(111)-oriented silicon in which every top surface atom carries one H atom, etch step (*Si)SiHCl2 + HF(g) → *SiH + SiHCl2F(g) (HF breaking the last Si-Si back bond), A_cell = 1.15 nm²
functional: HSE06-D3(BJ)//r²SCAN+rVV10 with a CCSD(T) cluster correction
remark: r2SCAN+rVV10 missed its lab check on barriers
energy barrier from the adsorbed reactants to the transition state: 1.83 eV
ΔE_TS vs. isolated reactants: 1.67 eV
reverse activation energy relative to the adsorbed products: 2.96 eV

CH3C(O)CHCCHC* + O* → CH2C(O)CHCCHC* + OH* on Ru(0001)
functional: RPBE//rev-vdW-DF2
remark: not checked against measurements
reaction energy with each species adsorbed separately: 0.57 eV

α-Al2O3 in R-3c, interstitial N, in the lowest form on its migration path
functional: r2SCAN meta-GGA
remark: depends on the cell's size; not checked against measurements
trace of the relaxation volume tensor for q = +3, E_F at the VBM: 11.6 Å³
relaxation volume for q = +3, E_F at the CBM: 35.5 Å³

gaseous RhCl3, name: rhodium trichloride
functional: PBE0-D3(BJ)//ωB97X-D3(BJ)
remark: not checked against measurements; a ground state's spin is unsure
vertical ionization energy: 9.96 eV
adiabatic ionization potential: 9.81 eV
electron affinity at the fixed neutral geometry: 3.04 eV
AEA: 4.12 eV

AlAs in F-43m, Bi on As's site at the antiphase boundary on (110), after sliding sideways from the ideal structure, charge 0
functional: r2SCAN meta-GGA
nearest-neighbor distance of Bi on the site nearest the fault plane: 2.686 Å
nearest-neighbor distance of Bi far from the fault: 2.649 Å
relaxation volume Ω_rel in the bulk-like region distant from the fault: 15.2 Å³

reaction Mo(CH2CHCH2)Cp(CO)2* → Mo(CH2CHCH2)(CO)2* + (Cp)* on Mo(321)
functional: r²SCAN+rVV10//rev-vdW-DF2
remark: the same calculation in rev-vdW-DF2 missed its lab check; the barrier may be far too high, as the path may not begin at the reactant's lowest pose
activation energy from the adsorbed reactant: 1.09 eV
transition-state energy referenced to the vapour-phase reactant: -5.27 eV

(0001) surface of β-Si3N4 with 6.0 OH and 6.0 NH groups per square nanometre, MoO2Cl2 adsorbed on a full inhibitor layer of (dimethylamino)trimethylsilane (bound by SiMe3(NMe2) + H* → SiC3H9* + C2H7N; 2.0 per nm²), 10 Pa gas pressure, 1.50 nm² cell
functional: transition-state theory on rev-vdW-DF2//r²SCAN+rVV10
remark: not checked against measurements; the slab has a lower form; with estimated vibrations
log10 of the equilibrium fractional coverage by the intact molecule at 400 °C, ignoring reactions: -11.2

α-quartz SiO2 in P3221, interstitial Cu, net spin 1 μB at charge 0 and 0 μB at charge -1, in a metastable form at charge -1
functional: r²SCAN + one-dimensional multiphonon theory with HSE06 coupling
remark: one charge is never the lowest (negative U); such values missed their lab check badly, and real capture can be far faster
direct multiphonon electron capture cross-section at 300 K, charge state 0: 8.4e-14 cm²

fluorinated wurtzite-phase ZnO(10-10) in a rearranged configuration with surface fluorine, at an adsorbed HF loading of 3.0/nm², reaction HF(g) → HF(surface, split or whole), 1.34 nm² slab cell
functional: rev-vdW-DF2//r²SCAN+rVV10
remark: not checked against measurements; a rebuilt layer, which a real surface needn't reach
average ΔE of reaction over the coverage range from zero to the present coverage: -1.01 eV
interval-averaged reaction energy (coverage from 1.5/nm² to the current coverage): -0.84 eV

bare TiN(100), reaction [C4H9O3P]H* + MoF6 → [C4H9O3P]MoF5* + HF at a full inhibitor layer of butylphosphonic acid (bound by BuPO3H2 → PC4H10O3* + ½ H2; 5.6 per nm²), 1.78 nm² cell, gas at 10 Pa
functional: transition-state theory on r²SCAN+rVV10
remark: not checked against measurements; from a constrained structure, not a true saddle; its electronic state is in doubt; with estimated vibrations
log10 of the reaction probability per surface collision at 400 °C: -25.3

pseudomorphic Zn on Pd(100)
functional: DFT (PBEsol)
remark: the same calculation in r2SCAN+rVV10 missed its lab check on wetting
energy per atom to add ML 1, referenced to strain-free bulk metal (negative if wetting): -1.07 eV
energy change per atom on transferring metal from its unstrained bulk to monolayer 2: 0.06 eV
energy change per atom on transferring metal from its unstrained bulk to monolayer 3: 0.07 eV
γ(1 ML/substrate) − γ(bare substrate), with μ_metal = E_bulk: -2.28 J/m^2
−E_ads per atom for the first monolayer, relative to free atoms (positive = bound): 2.65 eV
energy per atom to bury the first monolayer beneath the top substrate layer: -0.28 eV

Ga-Zn-O in the amorphous phase (Ga:Zn at. ratio 2:1), O atom (bonded to 2 Ga and 1 Zn at 1.85 to 1.99 Å), pristine, quenched model 1
functional: r²SCAN with semicore states
remark: such values missed their lab check; a learned potential made the glass
NQCC C_Q for ¹⁷O: 4.45 MHz

amorphous InGaZnO4 cooled from the melt at 270 K/ps, O atom (bonded to 3 In and 1 Ga; 3.78 Å from the defect) at interstitial H (charge +1; as a hydroxyl; nearest metals Ga at 2.3 Å, Zn at 2.5 Å, Zn at 2.7 Å, In at 2.8 Å and In at 3.5 Å)
functional: LAK on r²SCAN geometries
remark: such values missed their lab check; a learned potential made the glass; includes a lasting rearrangement of the glass
NQCC C_Q for ¹⁷O: 2.44 MHz

gas-phase reaction ZrCl3(OCH2CF3) → ZrCl3 + OCH2CF3
functional: a collision-limit estimate on r²SCAN-D4//PBE0-D3(BJ)
remark: not checked against measurements
log₁₀ of the upper-bound high-pressure-limit rate coefficient in s⁻¹ at 200 °C: -32.3
log₁₀ of the upper-bound high-pressure-limit rate coefficient in s⁻¹ at 300 °C: -23.3
log₁₀ of the upper-bound high-pressure-limit rate coefficient in s⁻¹ at 400 °C: -16.9

β1-Ni3Si, r²SCAN geometry
functional: r2SCAN meta-GGA
average carrier speed at the Fermi level: 1.89 ×10⁵ m/s

surface reaction AlH(CH3)2Cl* + Rh(CO)2* ⟶ Al(CH3)2Cl* + RhH(CO)2* on the Al/Rh-terminated RhAl(110) slab
functional: optB88-vdW//rev-vdW-DF2
remark: the same calculation in rev-vdW-DF2 missed its lab check; a bond is so stretched that an adsorbate may be little more than its pieces; the saddle has no imaginary mode on a rigid slab; the barrier may be far too high, as the path may not begin at the reactant's lowest pose
E_TS − E_IS, with the reactants adsorbed separately as the initial state: 0.87 eV